Calculated properties

Compound	Symmetry	Theory	Result
ZnBeS2	Pna21	r²SCAN shifted to the HSE06 gap	refractive index at long wavelengths 2.26; electronic permittivity 5.10; refractive index at 589 nm 2.33; birefringence at long wavelengths 0.028; birefringence at 589 nm 0.032; Abbe number 27
monoclinic BaIn2ZrF8	No. 10	r²SCAN shifted to the HSE06 gap	refractive index at long wavelengths 1.75; electronic permittivity 3.05; refractive index at 589 nm 1.81; birefringence at long wavelengths 0.092; birefringence at 589 nm 0.136; Abbe number 16
C36H26Cl2N2O8	P-1	r²SCAN+rVV10 shifted to the HSE06 gap	refractive index at long wavelengths 1.92; electronic permittivity 3.67; refractive index at 589 nm 2.06; birefringence at long wavelengths 0.655; birefringence at 589 nm 0.919; onset of direct absorption at 1 per μm 2.92 eV
Cs2CaPuCl6	Fm-3m	r²SCAN+rVV10 shifted to the HSE06 gap	refractive index at long wavelengths 1.80; electronic permittivity 3.23; refractive index at 589 nm 1.81; onset of direct absorption at 1 per μm 1.58 eV; theoretical onset above band gap 0.03 eV; onset of direct absorption at 10 per μm 3.24 eV